{"formula": "Cu15O12(AsO4)2", "sg": "P-1", "xc": "DFT (r2SCAN)", "mass density [g/cm³]": 6.14, "energy relative to competing phases [meV atom⁻¹]": 90, "E_coh [eV atom⁻¹]": 4.06, "electronic density of states at the Fermi level N(E_F) [per eV per atom]": 0.22}